Computed values

Compound, Symmetry, Case, Theory, Remark, Electron effective mass [mₑ]
MgCdZnHgSe4, "Pm, No. 6", 2/2 SL, vdW-DF-C09, -, 0.08
Cd3Zn3Se2Te4, "Pm, No. 6", -, DFT (PBEsol), -, 0.06
Zn2SeS, P-4m2, 1 + 1 superlattice, HSE06 hybrid DFT, -, 0.16
LaBr2I, P21/m, -, r2SCAN meta-GGA, doubtful, 6.27
CaZnBiH, "P3m1, No. 156", -, GLLB-SC, -, 0.05
Sc2SeSF2, "P4mm, No. 99", 1/1 SL, optB86b-vdW, -, 0.49
FrKAg2Te2, P-3m1, -, DFT (PBEsol), -, 0.06
B2AsP, "P-4m2, No. 115", 1/1 SL, r2SCAN meta-GGA, doubtful, 0.39
CaMg2S3, "P-3m1, No. 164", -, DFT (PBEsol), -, 0.47
1T-HfS2, -, -, r²SCAN+D3(BJ), -, 0.61
Cs2AuCuTe2, "C2/m, No. 12", -, SOGGA, -, 0.33
Cd2Mg4S2Te3Se, "Cm, No. 8", -, GLLB-SC, -, 0.20